Calculated properties

formula	space group	case	functional	ΔE vs. competing-phase mixture (PBEsol) [meV atom⁻¹]
Ca$_{4}$Al$_{2}$Si$_{2}$O$_{11}$	C2, No. 5	compare: mixture	PBEsol against the same mixture relaxed again	21
Sc$_{3}$RhC$_{4}$ (scandium rhodium carbide)	C2/m, No. 12	compare: mixture	PBEsol against the same mixture relaxed again	-59